First-principles data

AlTaO4 [I41md], (110) surface, 6.9 Å film by vdW-DF-C09 → ionization energy 7.95 eV
Sn3Ge3H2, atomically thin sheet by DFT-PBEsol → work function 4.32 eV
TiVW2O10 [Pmm2] by SevenNet-l3i5 (machine-learned potential) → ω_max(Γ) of the simulation cell 946.4 cm^-1
α-quartz silica [P3221], (0001)-oriented surface, 12.7 Å thick by DFT-PBEsol → ionization energy 8.37 eV [experimental value: SiO2 (amorphous): ionisation energy = 9.4 eV]
Cd4Zn4SbSe5Te2 [Pmm2], far pair by DFT (LDA) → maximum local spin moment 0.000 Bohr magnetons
In3GaO6 [R3] by MACE-MPA-0+D3(BJ) (machine-learned potential) → mean atomic volume 12.1 Å3/atom
ScInAl2N4 [P3m1], (11-20)-oriented surface, 5.0 Å thick by DFT-PBE → ionization energy 4.70 eV
Pb6S5Se [C2/m], (010)-oriented surface, 6.3 Å thick by DFT-PBEsol (remark: doubtful: the k-mesh, or the interpolation on it, may be too coarse) → work function 4.20 eV